[MACE-MPA-0 (machine-learned potential)] LiSc₂TaO₆ (space group R3, No. 146): bulk elastic modulus = 95 GPa